Calculated properties

compound  case  theory  ionization energy [eV]
SnPtO₄  Ge_Sn defect in a sheet, 16.7% Ge doping  DFT (LDA)  7.8